Simulation summary

Calculations on the surface obtained from bare rutile SnO2(110) by removing 2.3 O per nm² and incorporating 2 Br for every O lost (1.29 nm² surface cell) with r2SCAN+rVV10 (remark: from a provisional projection; sensitive to the slab's thickness) yield an initial mean ICOHP of intact Sn–O backbonds, surface Sn later bonded to 1 added Br of -4.54 eV and a post-modification mean ICOHP of surviving back bonds to O at surface Sn bonded to 1 added Br of -4.59 eV.
With r2SCAN+rVV10, we obtain for pristine hexagonal-phase La2O3(0001) slab after HF adsorption at 3.3 per nm² (1.20 nm² surface cell) (remark: a rebuilt layer, which a real surface needn't reach; from a provisional projection) an initial mean ICOHP of intact La–O backbonds, surface La later bonded to 1 added F of -3.40 eV and a post-modification mean ICOHP of surviving back bonds to O at surface La bonded to 1 added F of -3.64 eV.
With r2SCAN+rVV10, we obtain for initially bare tetragonal SrTiO3(001), TiO2-ended, after replacing 0.8 O per nm² by S (1.21 nm² surface cell) (remark: a rebuilt layer, which a real surface needn't reach; from a provisional projection) an initial mean ICOHP of intact Ti–O backbonds, surface Ti later bonded to 1 added S of -4.92 eV.
With r2SCAN+rVV10, we obtain for hydroxyl-terminated monoclinic-phase ZrO2(001) carrying 7.5 bridging OH groups per nm², after 1.9 OH groups per nm² were each replaced by one Br (1.07 nm² surface cell) (remark: from a provisional projection) an initial mean ICOHP of intact Zr–O backbonds, surface Zr later bonded to 1 added Br of -4.44 eV and a post-modification mean ICOHP of surviving back bonds to O at surface Zr bonded to 1 added Br of -4.34 eV.